tetragonal Au4Ti (I4/m, tetragonal) | r²SCAN (remark: doubtful) | D(E) averaged from about 0.2 eV below to about 0.2 eV above EF 0.436 states/eV per atom
monoclinic CuCo(100) (C2/m, monoclinic), film thickness 14.4 Å | GGA-PBE | D(E) averaged from about 0.2 eV below to about 0.2 eV above EF 0.987 states/eV per atom | spin polarization around the Fermi energy -65.42 % | highest spin magnetic moment among all atomic sites 1.724 μB